Lu3O (P6322, No. 182) / DFT-PBEsol / N(E) within ~0.2 eV of EF: 1.050 states/eV per atom / Voigt–Reuss–Hill shear modulus: 48.64 GPa / Hill-averaged Young's modulus: 121.1 GPa / stiffness matrix element C11: 142.3 GPa / stiffness matrix element C12: 52.10 GPa / stiffness matrix element C13: 44.51 GPa
Co6NiTa2Si2 (P3m1, No. 156) / DFT-HSE06 / N(E) within ~0.4 eV of EF: 0.438 states/eV per atom
B7N2P5 (I-4m2, No. 119) / DFT-PBEsol / reciprocal of the direction-averaged inverse hole effective mass: 0.306 m_e / median photon energy of the optical transitions: 6.391 eV
C4H8N2O4 (C2/m, No. 12), at 6 GPa / MN12-SX / theoretical minimum direct band gap: 4.750 eV
Sc2InN (R-3m, No. 166), uniaxial strain ∥ [0001]: +2% / AM05 / N(E) within ~0.2 eV of EF: 0.531 states/eV per atom / mean carrier speed at the Fermi energy: 4.425 10⁵ m/s
In2Al3AsSb4 (R3m, No. 160) / DFT-HSE06 / average electron effective mass: 0.07 m_e
A15 V3Si / PBEsol+DMFT / maximum long-time d-shell magnetic moment in the paramagnetic phase: 0.299 μ_B / largest instantaneous d-shell magnetic moment: 1.873 μ_B / quasiparticle mass enhancement: 1.304
ZrPtSi3 (P2/m) / r²SCAN+rVV10 (remark: doubtful: it includes the strain energy of another functional's geometry) / E_form: -0.67 eV atom⁻¹